Computed values

1. KYGeS₄ (P2₁, monoclinic), (104̄)-oriented surface, terminated by K (out of K₂Y₂) over S, a half layer of K₂Y₂, Ge, 3 S, S, 3 S, Ge, KY₂ (out of K₂Y₂) and Ge: r2SCAN+rVV10 change in distance of the outermost K atoms from the slab midplane on relaxation -0.20 Å
2. Rb₂PdSe₂ (Immm, orthorhombic), (011)-oriented surface, terminated by Rb over Se: r2SCAN+rVV10 change in distance of the outermost Rb atoms from the slab midplane on relaxation -0.10 Å
3. Ba₂YInS₅ (Cmc2₁, orthorhombic), (010)-oriented surface, terminated by S over InS: r2SCAN+rVV10 change in distance of the outermost S atoms from the slab midplane on relaxation -0.05 Å
4. L21 Pd₂ZrIn, (110)-oriented surface, terminated by Pd₂ZrIn over Pd₂ZrIn: r2SCAN meta-GGA change in distance of the outermost Pd atoms from the slab midplane on relaxation -0.13 Å, change in distance of the outermost Zr atoms from the slab midplane on relaxation -0.03 Å, change in distance of the outermost In atoms from the slab midplane on relaxation 0.07 Å
5. Sr₃(BO₃)As (P6₃/mmc, hexagonal), (101̄3)-oriented surface, terminated by a half layer of As over SrO₃: r2SCAN meta-GGA change in distance of the outermost As atoms from the slab midplane on relaxation -0.27 Å
6. KGaCr₂O₈ (C2/m, monoclinic), (100)-oriented surface, terminated by O over O and Cr: r2SCAN meta-GGA change in distance of the outermost O atoms from the slab midplane on relaxation 0.21 Å
7. barium pyrosulfate (P1̄, triclinic), (011̄)-oriented surface, terminated by O over S and 2 O: r2SCAN meta-GGA change in distance of the outermost O atoms from the slab midplane on relaxation -0.01 Å
8. Ba2ZnSbP (P21/m), (10-1) surface, ending in Sb over Ba: r2SCAN+rVV10 change in distance of the outermost Sb atoms from the slab midplane on relaxation -0.37 Å
9. CsSb(PO₄)₂ (P3̄, trigonal), (101̄1)-oriented surface, terminated by a half layer of Cs over O: r2SCAN meta-GGA change in distance of the outermost Cs atoms from the slab midplane on relaxation 0.00 Å
10. Ca₂Ni₃ (Cmce, orthorhombic), (110)-oriented surface, terminated by a half layer of Ni over CaNi: r2SCAN meta-GGA change in distance of the outermost Ni atoms from the slab midplane on relaxation -0.36 Å
11. SrCaCuSi₃ (Fmmm, orthorhombic), (111)-oriented surface, terminated by CuSi over SrCa: r2SCAN meta-GGA change in distance of the outermost Cu atoms from the slab midplane on relaxation -0.37 Å, change in distance of the outermost Si atoms from the slab midplane on relaxation 0.03 Å
12. CsCl-type silver monofluoride, (100)-oriented surface, terminated by a half layer of F over Ag: r2SCAN meta-GGA change in distance of the outermost F atoms from the slab midplane on relaxation -0.36 Å
13. ScGeSe (P4/nmm), (001) surface, ending in Se over Sc: r2SCAN meta-GGA change in distance of the outermost Se atoms from the slab midplane on relaxation 0.12 Å
14. monoclinic strontium chromate, (001)-oriented surface, terminated by O over 2 O: r2SCAN meta-GGA change in distance of the outermost O atoms from the slab midplane on relaxation -0.01 Å
15. hafnium tritelluride (P2₁/m, monoclinic), (100)-oriented surface, terminated by Te over Hf: r2SCAN+rVV10 change in distance of the outermost Te atoms from the slab midplane on relaxation -0.02 Å
16. Gd₄Hf₃O₁₂ (P1̄, triclinic), (111)-oriented surface, terminated by O over O and O: r2SCAN meta-GGA change in distance of the outermost O atoms from the slab midplane on relaxation -0.51 Å